Simulation summary

IrNi4 (I4/m), (110) surface plane, 11.9 Å film by HSE06 -> net magnetic moment μ 0.93 μB per atom
D019 Fe3Ge, (10-11) surface plane, 12.0 Å film by optPBE-vdW -> net magnetic moment μ 1.58 μB per atom
MoRu6, film with its surfaces parallel to the (001) planes, about 12 Å thick ({210} on the underlying cubic axes), with Co for the outermost Ru by PBEsol -> net magnetic moment μ 0.19 μB per atom
MnBeTe2 (Cm) by LC-ωPBE (remark: not the ground state) -> net magnetic moment μ 1.25 μB per atom